Simulation summary

formula; space group; case; functional; result
Sn3Pb3S4Se2; P-1; Ga replacing Sn (Ga(Sn)) (next to 3 S and 3 Se), 1/9 substitution; PET-MAD-S 1.6 (machine-learned potential); substitution energy E_sub 0.1 eV
ZnMg2O3; P2/m; -; DFT-PBEsol; calculated bandgap energy 2.6 eV